[HSE06 hybrid DFT] TiNi2Sn (space group Fm-3m): computed E_gap = 0.0 eV; vs experiment: band gap = 0 eV (Heusler, a metal, no gap)
[r2SCAN meta-GGA] (10-10) D019 TiCo3 surface, 8.7 Å film (remark: doubtful): computed E_gap = 0.0 eV
[HSEsol] monoclinic Pd2GeO6 (space group C2/m, monoclinic), two-dimensional crystal, 1 layer: computed E_gap = 3.3 eV
[r2SCAN meta-GGA] YNi2Ga (space group R-3m), (10-10) surface, 11.8 Å film: computed E_gap = 0.0 eV
[DFT (PBEsol)] (10-10) hexagonal La3FeAl3Si2 surface (space group P-62m, hexagonal), 18.3 Å film: computed E_gap = 0.0 eV
[DFT (PBEsol)] (111) cubic Mg3Ga surface (space group Pm-3m, cubic), 5.0 Å film: computed E_gap = 0.0 eV
[HSE06 hybrid DFT] (0001) rhombohedral Zn4Al surface (space group R-3m, rhombohedral), 10.9 Å film: computed E_gap = 0.0 eV
[DFT-LDA] (001) monoclinic SrGeSe3 surface (space group C2/m, monoclinic), 9.4 Å film: computed E_gap = 1.6 eV
[HISS] Ca2CdAsBi (space group Cmc21), (010) surface, 8.1 Å film: computed E_gap = 1.2 eV
[HSE03] (110) tetragonal Zr2NbAu surface (space group P4/mmm, tetragonal), 7.3 Å film: computed E_gap = 0.0 eV
[DFT (PBEsol)] trigonal Sn4SiGe3 (space group P3m1, trigonal): computed E_gap = 0.0 eV
[HSE06 hybrid DFT] orthorhombic AgRh3Pt5 (space group Fmm2, orthorhombic): computed E_gap = 0.0 eV